Relaxed structures from a DFT study of a Si dangling bond (backed by three Si, a model of the Pb1 centre) near the interface of SiO2 on Si(001) (model 3)

They can include metastable forms and reference structures, such as a clean host or a free molecule. Learned potentials proposed many of the starting structures, and made any amorphous part.

A reaction's end (H6O69Si133), relaxed in r2SCAN:
208
Lattice="10.8886 0 0 0 10.8886 0 0.5359 0.1607 30.0152" pbc="T T T"
O 2.819 8.193 0.14
O 8.329 2.707 0.234
Si 4.402 4.107 0.626
Si 1.663 7.103 0.594
Si 3.939 9.315 0.617
Si 1.294 1.286 0.707
Si 9.147 9.098 0.735
Si 7.256 1.566 0.76
Si 9.443 3.776 0.822
Si 7.459 7.379 0.756
Si 2.823 5.412 1.838
Si 5.585 8.211 1.932
Si 2.841 0.038 1.959
Si 5.685 2.775 2.045
Si 8.333 5.522 1.956
Si 0.1 8.211 1.959
Si 8.307 10.847 2.083
Si 0.054 2.621 2.166
Si 4.237 1.39 3.319
Si 1.497 4.09 3.313
Si 4.229 6.765 3.251
Si 1.465 9.573 3.336
Si 6.993 4.168 3.388
Si 9.724 6.794 3.367
Si 6.85 9.569 3.398
Si 9.639 1.269 3.505
Si 2.863 8.158 4.624
Si 2.867 2.744 4.684
Si 8.303 2.742 4.746
Si 0.173 5.439 4.726
Si 5.568 5.474 4.712
Si 8.29 8.173 4.681
Si 5.543 0.046 4.754
Si 0.154 10.854 4.806
Si 1.511 1.384 6.082
Si 6.927 1.399 6.098
Si 4.22 4.101 6.068
Si 9.692 4.081 6.086
Si 1.531 6.821 6.055
Si 6.94 6.829 6.072
Si 4.185 9.523 6.051
Si 9.641 9.501 6.102
Si 5.575 2.754 7.444
Si 8.311 5.446 7.415
Si 2.874 5.467 7.438
Si 0.143 8.15 7.426
Si 5.571 8.193 7.426
Si 2.847 10.889 7.427
Si 8.297 10.908 7.442
Si 0.151 2.73 7.457
Si 4.206 1.379 8.766
Si 9.663 1.373 8.818
Si 1.515 4.098 8.802
Si 6.957 4.101 8.799
Si 4.231 6.829 8.814
Si 9.68 6.788 8.781
Si 1.485 9.528 8.791
Si 6.922 9.558 8.797
Si 8.301 8.157 10.102
Si 5.547 10.938 10.138
Si 2.885 2.737 10.152
Si 8.3 2.742 10.185
Si 11.038 5.443 10.159
Si 5.61 5.464 10.159
Si 2.853 8.192 10.171
Si 11.029 10.888 10.159
Si 1.531 1.365 11.498
Si 6.87 1.408 11.525
Si 4.256 4.102 11.519
Si 9.687 4.101 11.542
Si 1.511 6.795 11.53
Si 6.973 6.825 11.519
Si 9.632 9.508 11.467
Si 4.202 9.595 11.521
Si 11.072 2.707 12.843
Si 10.98 8.145 12.834
Si 5.592 8.225 12.813
Si 8.195 10.832 12.768
Si 2.922 5.451 12.887
Si 8.334 5.475 12.913
Si 2.866 10.947 12.94
Si 5.57 2.792 12.973
Si 9.581 1.301 13.999
Si 1.581 4.041 14.217
Si 4.297 6.89 14.202
Si 1.456 9.487 14.161
Si 6.986 4.162 14.33
Si 9.688 6.825 14.305
Si 6.905 9.523 14.256
Si 4.224 1.419 14.379
Si 10.844 10.795 15.372
Si 8.443 2.693 15.487
Si 11.112 5.388 15.531
Si 2.835 8.18 15.516
Si 5.785 5.758 15.656
Si 8.284 8.197 15.658
Si 5.614 10.918 15.67
Si 3.069 2.983 15.76
O 0.842 1.137 16.036
Si 7.296 1.2 16.903
Si 9.605 4.202 16.864
Si 4.227 4.649 16.881
Si 1.775 6.572 16.867
Si 4.035 9.634 16.874
Si 9.408 9.78 16.925
O 2.372 2.594 17.282
Si 6.944 7.112 17.279
Si 0.89 1.99 17.372
O 2.997 5.613 17.412
O 8.363 10.947 17.442
H 10.808 3.208 17.521
H 3.105 10.571 17.576
O 6.759 2.046 18.194
O 5.016 4.058 18.179
O 1.06 7.225 18.178
O 9.999 9.031 18.263
Si 5.387 8.527 18.389
O 0.366 1.11 18.599
Si 6.295 3.414 18.923
Si 10.638 7.711 18.978
O 7.529 4.454 19.077
O 9.579 6.486 19.056
Si 8.012 6.016 19.178
O 5.991 9.799 19.263
O 4.743 7.507 19.518
Si 10.919 1.201 20.189
O 5.793 3.048 20.396
O 9.325 1.119 20.497
O 11.122 8.16 20.457
O 0.629 2.61 20.663
O 4.644 0.723 20.814
O 7.72 6.376 20.758
Si 5.654 10.353 20.754
O 0.728 10.79 20.859
O 3.215 2.884 21.046
Si 4.547 7.625 21.129
Si 4.685 2.279 21.265
O 1.59 4.944 21.385
O 7.041 10.845 21.398
O 3.017 7.245 21.486
Si 10.966 9.423 21.45
Si 8.6 0.205 21.642
Si 1.751 3.328 21.577
O 4.939 9.141 21.565
O 9.376 9.672 21.674
O 5.475 6.603 21.955
Si 6.986 6.085 22.176
Si 2.322 6.045 22.318
O 6.983 4.515 22.611
O 5.194 2.485 22.792
O 0.804 9.133 22.854
O 8.766 0.944 23.06
O 1.449 2.828 23.08
O 3.463 5.21 23.106
O 1.334 6.643 23.441
O 7.629 6.933 23.4
Si 6.205 3.473 23.593
H 1.918 3.22 23.825
Si 0.639 7.994 23.986
O 9.98 7.675 24.204
O 7.216 2.543 24.443
Si 8.101 1.189 24.505
Si 3.923 5.099 24.642
O 5.348 4.349 24.654
Si 8.549 7.18 24.706
O 7.197 10.78 24.914
O 2.754 4.188 25.31
O 4.047 6.56 25.31
O 1.281 8.498 25.363
O 9.323 1.416 25.538
O 8.702 5.78 25.522
O 7.965 8.344 25.681
O 5.445 8.813 25.712
H 2.768 10.514 25.757
Si 6.891 9.537 25.919
O 0.759 2.683 26.159
Si 4.548 7.644 26.408
Si 2.119 9.383 26.428
Si 2.04 3.556 26.614
Si 10.162 2.222 26.652
O 9.357 3.591 26.998
Si 8.968 5.169 26.998
O 3.256 8.382 27.049
O 3.122 2.601 27.336
O 5.296 4.138 27.413
O 6.937 10.168 27.418
O 5.408 6.817 27.515
O 1.643 4.778 27.584
O 1.121 9.96 27.566
O 5.382 1.433 27.726
O 10.189 6.017 27.68
O 7.609 5.345 27.847
O 10.367 1.183 27.884
Si 4.575 2.804 28.009
Si 6.022 5.431 28.096
Si 6.16 0.22 28.483
Si 0.585 5.525 28.547
Si 11.035 10.759 28.579
O 9.924 9.731 29.171
O 1.378 6.729 29.278
H 7.706 7.304 29.338
O 5.103 10.182 29.29
O 7.22 0.921 29.474
O 4.424 3.096 29.597
O 10.918 4.444 29.604
H 2.344 2.378 29.715
O 5.754 5.354 29.699
O 0.956 0.326 29.899

A reaction's end (H6O69Si133), relaxed in HSE06:
208
Lattice="10.8886 0 0 0 10.8886 0 0.5359 0.1607 30.0152" pbc="T T T"
O 2.822 8.189 0.174
O 8.321 2.711 0.27
Si 4.406 4.116 0.641
Si 1.668 7.098 0.621
Si 3.939 9.311 0.646
Si 1.294 1.28 0.727
Si 7.252 1.566 0.784
Si 7.465 7.381 0.795
Si 9.153 9.103 0.762
Si 9.437 3.776 0.852
Si 2.832 5.417 1.864
Si 2.832 0.028 1.984
Si 8.331 5.521 1.989
Si 0.1 8.207 1.981
Si 5.586 8.211 1.959
Si 5.677 2.774 2.062
Si 8.305 10.848 2.104
Si 0.054 2.617 2.183
Si 4.23 1.389 3.334
Si 1.497 4.09 3.327
Si 4.23 6.767 3.275
Si 6.984 4.167 3.407
Si 9.723 6.795 3.388
Si 1.46 9.568 3.36
Si 6.848 9.571 3.417
Si 9.636 1.27 3.523
Si 2.86 8.157 4.641
Si 2.862 2.744 4.696
Si 0.174 5.439 4.739
Si 5.564 5.475 4.73
Si 8.287 8.174 4.693
Si 5.538 0.049 4.766
Si 8.298 2.743 4.758
Si 0.148 10.854 4.821
Si 1.505 1.386 6.091
Si 6.921 1.401 6.107
Si 4.214 4.102 6.078
Si 9.687 4.084 6.093
Si 1.528 6.821 6.066
Si 6.936 6.831 6.082
Si 4.181 9.526 6.06
Si 9.635 9.503 6.112
Si 5.57 2.756 7.448
Si 8.306 5.449 7.419
Si 2.869 5.468 7.445
Si 0.137 8.151 7.429
Si 5.566 8.196 7.431
Si 2.841 10.891 7.431
Si 8.291 10.91 7.446
Si 0.144 2.733 7.461
Si 4.2 1.382 8.765
Si 9.655 1.376 8.817
Si 1.508 4.101 8.803
Si 6.951 4.104 8.798
Si 4.225 6.832 8.814
Si 9.674 6.791 8.781
Si 1.478 9.53 8.789
Si 6.916 9.561 8.799
Si 2.879 2.74 10.146
Si 8.295 8.16 10.097
Si 5.54 10.941 10.134
Si 8.292 2.744 10.181
Si 11.032 5.448 10.156
Si 5.604 5.467 10.154
Si 2.845 8.195 10.167
Si 11.022 10.891 10.152
Si 1.524 1.366 11.486
Si 6.86 1.412 11.518
Si 4.248 4.105 11.509
Si 9.678 4.106 11.53
Si 1.503 6.801 11.524
Si 6.966 6.829 11.508
Si 9.626 9.514 11.458
Si 4.193 9.6 11.51
Si 11.063 2.709 12.822
Si 5.581 8.227 12.795
Si 10.973 8.155 12.824
Si 8.185 10.834 12.754
Si 2.915 5.455 12.873
Si 8.325 5.479 12.897
Si 2.859 10.95 12.926
Si 5.559 2.795 12.961
Si 9.575 1.306 13.976
Si 1.57 4.041 14.192
Si 4.29 6.893 14.185
Si 1.452 9.496 14.151
Si 6.892 9.522 14.236
Si 6.976 4.168 14.309
Si 9.677 6.832 14.283
Si 4.214 1.421 14.363
Si 10.828 10.802 15.352
Si 8.433 2.697 15.458
Si 11.104 5.394 15.496
Si 2.832 8.184 15.498
Si 5.776 5.761 15.637
Si 8.261 8.19 15.636
Si 5.605 10.918 15.648
Si 3.048 2.983 15.737
O 0.798 1.143 16.042
Si 9.573 4.234 16.821
Si 1.766 6.572 16.837
Si 7.287 1.203 16.872
Si 4.213 4.647 16.851
Si 4.039 9.63 16.86
Si 9.386 9.776 16.887
O 2.348 2.601 17.251
Si 6.935 7.105 17.267
Si 0.86 2.018 17.36
O 2.986 5.612 17.377
O 8.351 10.947 17.403
H 10.797 3.243 17.482
H 3.11 10.565 17.561
O 5.012 4.056 18.14
O 1.043 7.22 18.143
O 6.748 2.049 18.16
O 9.987 9.02 18.213
Si 5.385 8.525 18.383
O 0.341 1.169 18.606
Si 6.283 3.412 18.892
Si 10.628 7.714 18.943
O 7.52 4.446 19.049
O 9.571 6.49 19.042
Si 8.012 6.002 19.161
O 5.979 9.802 19.25
O 4.749 7.513 19.52
Si 10.907 1.233 20.196
O 5.771 3.053 20.362
O 11.118 8.186 20.41
O 9.317 1.151 20.517
O 0.62 2.63 20.69
O 7.723 6.347 20.744
Si 5.647 10.362 20.738
O 4.639 0.73 20.796
O 0.715 10.81 20.835
O 3.206 2.887 21.051
Si 4.559 7.636 21.129
Si 4.678 2.284 21.246
O 1.596 4.953 21.412
Si 10.956 9.438 21.412
O 7.036 10.854 21.376
O 3.035 7.243 21.487
Si 8.591 0.21 21.635
Si 1.751 3.338 21.596
O 4.934 9.157 21.555
O 9.366 9.68 21.632
O 5.504 6.638 21.962
Si 7.003 6.088 22.172
Si 2.331 6.061 22.331
O 6.967 4.524 22.618
O 5.198 2.488 22.766
O 0.784 9.145 22.816
O 8.752 0.909 23.072
O 1.459 2.833 23.096
O 3.465 5.232 23.128
O 1.341 6.678 23.438
O 7.681 6.923 23.387
Si 6.195 3.47 23.585
H 1.915 3.233 23.841
Si 0.648 8.032 23.973
O 10 7.707 24.24
O 7.21 2.538 24.422
Si 8.093 1.188 24.51
O 5.329 4.319 24.657
Si 3.922 5.096 24.659
Si 8.567 7.194 24.71
O 7.187 10.793 24.947
O 2.741 4.202 25.328
O 4.069 6.548 25.334
O 1.316 8.571 25.32
O 9.319 1.438 25.53
O 8.724 5.803 25.538
O 7.953 8.354 25.669
O 5.441 8.812 25.743
H 2.806 10.554 25.827
Si 6.884 9.542 25.939
O 0.762 2.681 26.179
Si 4.546 7.639 26.43
Si 2.13 9.405 26.439
Si 2.038 3.559 26.631
Si 10.159 2.225 26.654
O 9.362 3.6 27.001
Si 8.977 5.178 27.009
O 3.243 8.373 27.05
O 3.13 2.615 27.347
O 5.314 4.134 27.434
O 6.924 10.168 27.44
O 5.399 6.813 27.542
O 1.632 4.766 27.611
O 1.107 9.95 27.569
O 10.193 6.015 27.707
O 5.374 1.433 27.766
O 7.613 5.358 27.848
O 10.354 1.169 27.873
Si 4.578 2.812 28.03
Si 6.03 5.432 28.112
Si 6.157 0.22 28.511
Si 0.583 5.519 28.576
Si 11.031 10.758 28.583
O 9.93 9.735 29.2
O 1.387 6.711 29.311
O 5.109 10.184 29.328
H 7.716 7.295 29.379
O 7.217 0.922 29.499
O 4.413 3.12 29.611
O 10.908 4.451 29.637
O 5.769 5.351 29.715
H 2.378 2.376 29.76
O 0.96 0.346 29.886
